DFT results

At the PBEsol+DMFT level, cubic LaMn2 (Fd-3m, cubic) (at the lattice parameters of LaAl2) shows a largest paramagnetic-state d-shell local moment at long times of 3.665 μ_B and a max. instantaneous d moment of 3.787 μ_B.